{"compound": "clean rhenium (0001) surface", "system": "ordered monolayer of the thiol C18H38S (R-SH → RS* + ½ H2, R = octadecyl), packing density 5.08 molecules/nm², 1 per supercell", "method": "rev-vdW-DF2", "number of gauche defects in the tails [per cell]": 0, "mean molecule–substrate bond count [per molecule]": 3, "average S(molecule)–Re(surface) bond distance [Å]": 2.58}
{"compound": "bare rutile TiO2(110)", "system": "ordered monolayer of the carboxylic acid C19H38O2 (R-COOH → RCOO* + H*, R = octadecyl, H* on a surface anion), 2.61 molecules per nm², 1 per cell", "method": "rev-vdW-DF2", "remark": "sensitive to the slab's thickness", "number of gauche defects in the tails [per cell]": 0, "mean molecule–substrate bond count [per molecule]": 2, "average O(molecule)–Ti(surface) bond distance [Å]": 2.08}
{"compound": "clean silver (111) surface", "system": "ordered monolayer of the sulfonic acid C10H5F17O3S (R-SO3H → RSO3* + ½ H2, R = 1H,1H,2H,2H-perfluorodecyl), packing density 3.47 molecules/nm², 1 per supercell", "method": "rev-vdW-DF2", "number of gauche defects in the tails [per cell]": 0, "mean molecule–substrate bond count [per molecule]": 3, "average O(molecule)–Ag(surface) bond distance [Å]": 2.34}
{"compound": "clean cobalt (0001) surface", "system": "ordered monolayer of the alcohol C12H26O (R-OH → RO* + ½ H2, R = dodecyl), packing density 5.44 molecules/nm², 2 per supercell", "method": "rev-vdW-DF2", "number of gauche defects in the tails [per cell]": 0, "mean molecule–substrate bond count [per molecule]": 3, "average O(molecule)–Co(surface) bond distance [Å]": 2.01}
{"compound": "bare α-Al2O3(1-102)", "system": "ordered monolayer of the sulfonic acid C12H26O3S (R-SO3H → RSO3* + H*, R = dodecyl, H* on a surface anion), 4.11 molecules per nm², 1 per cell", "method": "rev-vdW-DF2", "number of gauche defects in the tails [per cell]": 0, "mean molecule–substrate bond count [per molecule]": 2, "average O(molecule)–Al(surface) bond distance [Å]": 1.92}
{"compound": "bare Al(111)", "system": "ordered monolayer of the alcohol C18H38O (R-OH → RO* + ½ H2, R = octadecyl), 4.15 molecules per nm², 2 per cell", "method": "rev-vdW-DF2", "number of gauche defects in the tails [per cell]": 0, "mean molecule–substrate bond count [per molecule]": 1.5, "average O(molecule)–Al(surface) bond distance [Å]": 1.87}
{"compound": "clean tungsten (110) surface", "system": "ordered monolayer of the thiol C18H38S (R-SH → RS* + ½ H2, R = octadecyl), packing density 4.04 molecules/nm², 2 per supercell", "method": "rev-vdW-DF2", "number of gauche defects in the tails [per cell]": 0, "mean molecule–substrate bond count [per molecule]": 3, "average S(molecule)–W(surface) bond distance [Å]": 2.45}
{"compound": "4H-SiC(0001) slab whose top Si atoms each carry one OH", "system": "ordered monolayer of the aminosilane C15H33NSi (O-H* + R-SiMe2(NMe2) → O-SiMe2R* + HNMe2, R = undec-10-enyl), packing density 2.04 molecules/nm², 1 per supercell", "method": "rev-vdW-DF2", "remark": "on the hexagonally stacked one of this polytype's two terraces; the reference surface relaxed to a lower form", "number of gauche defects in the tails [per cell]": 0, "mean molecule–substrate bond count [per molecule]": 1, "molecule–substrate bond length d(Si–O) [Å]": 1.68}
{"compound": "Si(111), with one OH on each top Si atom", "system": "ordered monolayer of the aminosilane C8H21NSi (O-H* + R-SiMe2(NMe2) → O-SiMe2R* + HNMe2, R = butyl), 2.61 molecules per nm², 1 per cell", "method": "rev-vdW-DF2", "number of gauche defects in the tails [per cell]": 0, "mean molecule–substrate bond count [per molecule]": 1, "molecule–substrate bond length d(Si–O) [Å]": 1.68}
{"compound": "bare β-Ga₂O₃(010)", "system": "ordered monolayer of the thiol C4H10S (R-SH → RS* + H*, R = butyl, H* on a surface anion), packing density 1.46 molecules/nm², 1 per supercell", "method": "rev-vdW-DF2", "number of gauche defects in the tails [per cell]": 0, "mean molecule–substrate bond count [per molecule]": 2, "average S(molecule)–Ga(surface) bond distance [Å]": 2.39}
{"compound": "bare TiN(100)", "system": "ordered monolayer of the carboxylic acid C12H24O3 (R-COOH → RCOO* + ½ H2, R = 11-hydroxyundecyl), 3.2 molecules per nm², 2 per cell", "method": "rev-vdW-DF2", "number of gauche defects in the tails [per cell]": 0, "mean molecule–substrate bond count [per molecule]": 2, "average O(molecule)–Ti(surface) bond distance [Å]": 2.08}
{"compound": "α-quartz SiO2(10-10) with 7.6 vicinal silanols per nm²", "system": "ordered monolayer of the silanetriol C4H12O3Si (O-H* + R-Si(OH)3 → O-Si(OH)2R* + H2O, R = butyl), packing density 3.82 molecules/nm², 1 per supercell", "method": "rev-vdW-DF2", "remark": "the silanes aren't cross-linked", "number of gauche defects in the tails [per cell]": 0, "mean molecule–substrate bond count [per molecule]": 1, "molecule–substrate bond length d(Si–O) [Å]": 1.71}
{"compound": "clean platinum (111) surface", "system": "ordered monolayer of the thiol C12H23F3S (R-SH → RS* + ½ H2, R = 12,12,12-trifluorododecyl), packing density 5 molecules/nm², 1 per supercell", "method": "rev-vdW-DF2", "number of gauche defects in the tails [per cell]": 0, "mean molecule–substrate bond count [per molecule]": 3, "average S(molecule)–Pt(surface) bond distance [Å]": 2.52}
{"compound": "Ta-terminated (0001) face of θ-TaN", "system": "ordered monolayer of the thiol C10H5F17S (R-SH → RS* + ½ H2, R = 1H,1H,2H,2H-perfluorodecyl), packing density 2.69 molecules/nm², 1 per supercell", "method": "rev-vdW-DF2", "number of gauche defects in the tails [per cell]": 0, "mean molecule–substrate bond count [per molecule]": 3, "average S(molecule)–Ta(surface) bond distance [Å]": 2.55}
{"compound": "clean nickel (111) surface", "system": "ordered monolayer of the thiol C11H24OS (R-SH → RS* + ½ H2, R = 11-hydroxyundecyl), packing density 4.81 molecules/nm², 1 per supercell", "method": "rev-vdW-DF2", "number of gauche defects in the tails [per cell]": 0, "mean molecule–substrate bond count [per molecule]": 3, "average S(molecule)–Ni(surface) bond distance [Å]": 2.23}
{"compound": "clean copper (100) surface", "system": "ordered monolayer of the phosphonic acid C12H24F3O3P (R-PO(OH)2 → RPO3H* + ½ H2, R = 12,12,12-trifluorododecyl), packing density 3.94 molecules/nm², 1 per supercell", "method": "rev-vdW-DF2", "number of gauche defects in the tails [per cell]": 0, "mean molecule–substrate bond count [per molecule]": 3, "average O(molecule)–Cu(surface) bond distance [Å]": 2.12}
{"compound": "clean iridium (111) surface", "system": "ordered monolayer of the sulfonic acid C8H18O3S (R-SO3H → RSO3* + ½ H2, R = octyl), packing density 4.49 molecules/nm², 2 per supercell", "method": "rev-vdW-DF2", "number of gauche defects in the tails [per cell]": 0, "mean molecule–substrate bond count [per molecule]": 2.5, "average O(molecule)–Ir(surface) bond distance [Å]": 2.24}
{"compound": "clean wurtzite ZnO(10-10)", "system": "ordered monolayer of the thiol C11H22S (R-SH → RS* + H*, R = undec-10-enyl, H* on a surface anion), packing density 4.47 molecules/nm², 3 per supercell", "method": "rev-vdW-DF2", "number of gauche defects in the tails [per cell]": 0, "mean molecule–substrate bond count [per molecule]": 1.33, "average S(molecule)–Zn(surface) bond distance [Å]": 2.33}
{"compound": "bare AlN(10-10)", "system": "ordered monolayer of the phosphonic acid C11H25O4P (R-PO(OH)2 → RPO3H* + H*, R = 11-hydroxyundecyl, H* on a surface anion), 4.32 molecules per nm², 2 per cell", "method": "rev-vdW-DF2", "remark": "protons moved, so the layer isn't quite the equation's product; the molecules pull a cation off the surface, and may etch it", "number of gauche defects in the tails [per cell]": 0, "mean molecule–substrate bond count [per molecule]": 2.5, "average O(molecule)–Al(surface) bond distance [Å]": 1.78}
{"compound": "uncoated RuAl(110) substrate", "system": "ordered monolayer of the phosphonic acid C10H6F17O3P (R-PO(OH)2 → RPO3H* + ½ H2, R = 1H,1H,2H,2H-perfluorodecyl), packing density 3.19 molecules/nm², 2 per supercell", "method": "rev-vdW-DF2", "remark": "r2SCAN+rVV10's magnetism here may be an artefact", "number of gauche defects in the tails [per cell]": 0, "mean molecule–substrate bond count [per molecule]": 2, "average O(molecule)–Al(surface) bond distance [Å]": 1.91, "average O(molecule)–Ru(surface) bond distance [Å]": 2.29}
{"compound": "bare m-ZrO₂(001) surface", "system": "ordered monolayer of the amine C10H6F17N (R-NH2 → RNH2*, R = 1H,1H,2H,2H-perfluorodecyl), packing density 1.86 molecules/nm², 1 per supercell", "method": "rev-vdW-DF2", "number of gauche defects in the tails [per cell]": 0, "mean molecule–substrate bond count [per molecule]": 1, "molecule–substrate bond length d(N–Zr) [Å]": 2.40}
{"compound": "bare Ta(110)", "system": "ordered monolayer of the sulfonic acid C12H26O3S (R-SO3H → RSO3* + ½ H2, R = dodecyl), 4.35 molecules per nm², 1 per cell", "method": "rev-vdW-DF2", "number of gauche defects in the tails [per cell]": 0, "mean molecule–substrate bond count [per molecule]": 3, "average O(molecule)–Ta(surface) bond distance [Å]": 2.27}
{"compound": "clean rhodium (111) surface", "system": "ordered monolayer of the carboxylic acid C12H25NO2 (R-COOH → RCOO* + ½ H2, R = 11-aminoundecyl), packing density 5.36 molecules/nm², 1 per supercell", "method": "rev-vdW-DF2", "number of gauche defects in the tails [per cell]": 0, "mean molecule–substrate bond count [per molecule]": 2, "average O(molecule)–Rh(surface) bond distance [Å]": 2.08}
{"compound": "clean gold (111) surface", "system": "ordered monolayer of the carboxylic acid C12H22O2 (R-COOH → RCOO* + ½ H2, R = undec-10-enyl), packing density 3.92 molecules/nm², 2 per supercell", "method": "rev-vdW-DF2", "remark": "without the herringbone reconstruction", "number of gauche defects in the tails [per cell]": 0, "mean molecule–substrate bond count [per molecule]": 2, "average O(molecule)–Au(surface) bond distance [Å]": 2.24}